Computed values

## La4N2O3 (P-6m2)
revPBE results
calculated bandgap: 0.2 eV

## ZrWMo2S8 (Pmm2), -2% uniaxial strain along [100]
PBE+D3(BJ) results
remark: doubtful: the average over energy may be far from the value at the Fermi level itself, and can even change the other way
density of states within about 0.4 eV of the Fermi energy: 0.298 states/eV per atom

## Sc2Ge2Te5 (P-3m1), -1% biaxial strain in the (11-20) plane
r2SCAN+rVV10 results
strain energy Es: 1.609 meV atom⁻¹
average in-plane normal stress (+ tensile, − compressive): -0.845 GPa

## zinc-blende CdSe (F-43m), at 8 GPa
GW (G₀W₀@PBE) results
calculated bandgap: 1.6 eV
observed: CdSe (zincblende, F-43m) at ambient pressure: band gap 1.7 eV (300 K)

## Cd3Mg4O7 (Imm2), uniaxial strain ∥ [010]: +1%, transverse dimensions constant
LDA results
directionally averaged hole effective mass (harmonic mean): 1.317 m_e
strain energy Es: 0.774 meV atom⁻¹
uniaxial stress (+ tensile, − compressive): 1.837 GPa

## InGaS2 (P-6m2)
LDA results
volume: 23 Å3/atom

## Bi3SbSeTe5 (Pm), -0.8% uniaxial strain along [100]
PBE0@PBE results
calculated bandgap: 1.1 eV

## GeSb2SeTe3, two-dimensional (2D) nanosheet
HSE06 results
remark: doubtful
VBM depth below vacuum: 6.2 eV